Calculated properties

We ran AM05 on Lu2AsTe (No. 166) and found that its density of states within about 0.2 eV of the Fermi level is 0.339 states/eV per atom and its mean Fermi velocity is 6.676 10⁵ m/s.

We ran HSE06 on Ag2GeCdCl6 (No. 146) and found that its formation energy is -0.83 eV per atom.

When LaNiAl4Ge2 (R-3m) (+1% biaxial strain in the (0001) plane) is calculated with GGA-PBEsol (remark: without LO-TO splitting), the highest zone-center phonon frequency is 329 cm⁻¹.

When ScZr2Al (No. 123) is calculated with r²SCAN, the lattice constant a is 4.376 Å, the lattice constant c is 4.381 Å, the density is 5.034 g/cm³ and the mean distance to the nearest neighbour is 3.095 Å.